Simulation summary

Crystal	Space group	System	Theory	Work function [eV]
V-Ir-Pt compound V3Ir2Pt	#123	(001) face, outermost layer V, subsurface Ir, V and Ir	r2SCAN	4.4
La-Ru-Pb compound La5RuPb3	#193	(0001) face, outermost layer La3Pb3, subsurface La2Ru	r2SCAN	3.1
WN2	Fd-3m	(311) surface, ending in half a plane of N over W	r2SCAN	5.3
Fe6CoSi (iron cobalt silicide)	#123	(100) face, outermost layer Fe3Co, subsurface Fe3Si	r2SCAN	5.0
W3MnB4 (tungsten manganese boride)	#25	(001) face, outermost layer B, subsurface W, W, B, B and Mn	r2SCAN	4.5
LaAgIn5	P4/mmm	(100) surface, ending in half a plane of In over LaAgIn2	r2SCAN	4.1
Ru-Sn compound Ru3Sn7	#229	(110) face, outermost layer half a layer of Sn, subsurface Ru	r2SCAN	4.3
Ti-Rh compound Ti3Rh5	#55	(010) face, outermost layer half a layer of TiRh, subsurface Rh	r2SCAN	3.9
Zr4CN3	#221	(210) face, outermost layer ZrC (out of Zr2CN), subsurface Zr2N2	r2SCAN	2.9
LaFe4P12 (lanthanum iron phosphide)	#204	(100) face, outermost layer 4 P, subsurface 4 Fe	r2SCAN	5.0
Y3Au3Sb4 (yttrium gold antimonide)	#220	(211) face, outermost layer Au, subsurface Sb	r2SCAN	4.7
Sr4Ca3Sn3N2 (strontium calcium tin nitride)	#65	(021) face, outermost layer half a layer of Sn, subsurface Sr	r2SCAN	2.7
Mn2CoGe (manganese cobalt germanide)	#44	(011) face, outermost layer Mn, subsurface Co	r2SCAN	3.8
Ba-Al-Sn compound Ba3Al2Sn2	#71	(001) face, outermost layer Ba, subsurface Sn	r2SCAN	1.8
YCu2O4 (yttrium copper oxide)	#88	(101) face, outermost layer O, subsurface YO	r2SCAN	4.6
BaNi9P5 (barium nickel phosphide)	#194	(0001) face, outermost layer half a layer of Ba, subsurface P	r2SCAN	3.4
Nb-Zn compound Nb6Zn7	#166	(10-11) face, outermost layer half a layer of Nb, subsurface Nb and Zn	r2SCAN	3.9
A15 V3Ir	#223	(111) face, outermost layer 3 V, subsurface Ir	r2SCAN	3.9
A-site-ordered perovskite SrCu3Fe4O12	-	(100) face, outermost layer 4 O, subsurface 4 Fe	r2SCAN	6.0
Ni-In compound Ni2In3	#164	(10-10) face, outermost layer In, subsurface NiIn	r2SCAN	4.1
Er-Pt-Bi compound ErPtBi	#216	(100) face, outermost layer ErBi, subsurface Pt	r2SCAN	3.2
MgBeSi2P4	#82	(101) face, outermost layer Mg, subsurface P and Si	r2SCAN	4.4
PaP2 (protactinium phosphide)	#129	(001) face, outermost layer P, subsurface Pa	r2SCAN	4.7
Sc3Mg4Al	Immm	(011) surface, ending in Mg over Sc and Al	r2SCAN	3.6